crystal & space group & case & functional & remark & defect formation enthalpy ΔH$_{f}$ [eV] \\
\hline
trigonal ScGe$_{2}$SbTe$_{5}$ & P3m1 & neutral Sb on the Ge site (site 2 of 2), vs. pure elements, 36 atoms/cell & DFT-LDA & doubtful & 0.65 \\
orthorhombic Ga$_{2}$Al$_{2}$N$_{3}$P & Pmm2 & neutral Al on the Ga site (next to 4 N), vs. pure elements, 32 atoms/cell & DFT (PBEsol) & doubtful: it includes the strain energy of another functional's geometry & -1.71 \\
tetragonal Ca$_{3}$BN$_{3}$ & P4/mmm & neutral Ca monovacancy (6-fold site), vs. pure elements, 28 atoms/cell & DFT (PBEsol) & doubtful: it includes the strain energy of another functional's geometry & 5.37 \\
trigonal GeBiSb$_{3}$Te$_{7}$ & P3m1 & neutral Te monovacancy (site 3 of 7), vs. pure elements, 36 atoms/cell & PET-OMat-S (machine-learned potential) & doubtful: it includes the strain energy of another functional's geometry & 1.15 \\
trigonal Mo$_{2}$S$_{3}$Te & P3m1 & neutral Mo on the S site (site 1 of 6), vs. pure elements, 36 atoms/cell & PET-OMat-S (machine-learned potential) & doubtful: it includes the strain energy of another functional's geometry & 4.81 \\
SiGe2N4 & P21/m & neutral N vacancy (site 2 of 4), 28-atom cell, from the pure elements & DFT (PBE) & doubtful: it includes the strain energy of another functional's geometry & 4.02 \\
trigonal HfO$_{2}$ (hafnia) & P-3m1 & neutral Hf self-interstitial, O-rich case, periodic cell with 27 atoms & r²SCAN+rVV10 & doubtful: it includes the strain energy of another functional's geometry & 11.51 \\
orthorhombic ZrTi$_{3}$N$_{4}$ & Cmmm & neutral B at an interstitial site, vs. pure elements, 32 atoms/cell & vdW-DF-cx & doubtful: it includes the strain energy of another functional's geometry & 4.05 \\